DFT results

## LaY3S4 (Cmmm)
r²SCAN results
remark: metallic, and in good metals electrons carry most of the heat
K/G: 2.13
longitudinal wave speed c_L: 5.57 km/s
transverse sound velocity: 3.00 km/s
average sound speed v_avg: 3.35 km/s
Θ_D: 354 K
glass limit of κ_lat: 0.81 W/(m K)

## Ba2CoB6O12 (R-3)
r2SCAN+U results
K/G: 2.16
longitudinal wave speed c_L: 5.28 km/s
transverse sound velocity: 2.83 km/s
average sound speed v_avg: 3.16 km/s
Θ_D: 417 K
glass limit of κ_lat: 1.2 W/(m K)

## Sr4MnTiO8 (Cmmm)
r2SCAN+U results
K/G: 1.65
longitudinal wave speed c_L: 6.93 km/s
transverse sound velocity: 4.01 km/s
average sound speed v_avg: 4.45 km/s
Θ_D: 561 K
glass limit of κ_lat: 1.5 W/(m K)

## CoAl2 (P4/mmm)
r²SCAN results
remark: metallic, and in good metals electrons carry most of the heat
K/G: 1.63
longitudinal wave speed c_L: 7.55 km/s
transverse sound velocity: 4.38 km/s
average sound speed v_avg: 4.86 km/s
Θ_D: 592 K
glass limit of κ_lat: 1.5 W/(m K)

## MgIr4Ga3 (R-3m)
r²SCAN results
remark: metallic, and in good metals electrons carry most of the heat
K/G: 2.11
longitudinal wave speed c_L: 4.98 km/s
transverse sound velocity: 2.68 km/s
average sound speed v_avg: 2.99 km/s
Θ_D: 370 K
glass limit of κ_lat: 0.99 W/(m K)

## NaMg2(SeO3)2(OH) (Pnma)
r²SCAN results
K/G: 2.32
longitudinal wave speed c_L: 5.08 km/s
transverse sound velocity: 2.66 km/s
average sound speed v_avg: 2.97 km/s
Θ_D: 379 K
glass limit of κ_lat: 1.1 W/(m K)

## Sr2CaAuN (P4/mmm)
r2SCAN+rVV10 results
remark: metallic, and in good metals electrons carry most of the heat
K/G: 1.86
longitudinal wave speed c_L: 3.96 km/s
transverse sound velocity: 2.22 km/s
average sound speed v_avg: 2.47 km/s
Θ_D: 250 K
glass limit of κ_lat: 0.54 W/(m K)

## C17H12ClNO (P-1)
r2SCAN+rVV10 results
K/G: 2.81
longitudinal wave speed c_L: 3.50 km/s
transverse sound velocity: 1.72 km/s
average sound speed v_avg: 1.93 km/s
Θ_D: 267 K
glass limit of κ_lat: 0.83 W/(m K)